DFT results

formula & symmetry & system & method & remark & equilibrium activation energy of diffusion by Ni vacancies, from its most stable site (Ni-rich) [eV] & equilibrium activation energy of diffusion by Ni vacancies, from its most stable site (Si-rich) [eV] \\
\hline
Ni$_2$Si & Pnma, #62 & Mn impurity, rich limits from the elemental reference phases or the onset of spontaneous vacancy formation, neglecting secondary compound phases & r2SCAN & this method missed its lab check & 3.50 & 1.70 \\
Ni$_3$Si & Pm$\bar{3}$m, #221 & Mg impurity, rich limits from the elemental reference phases or the onset of spontaneous vacancy formation, neglecting secondary compound phases & PBEsol on r2SCAN geometries & the same calculation in r2SCAN missed its lab check; this route is in doubt & 3.81 & 1.97 \\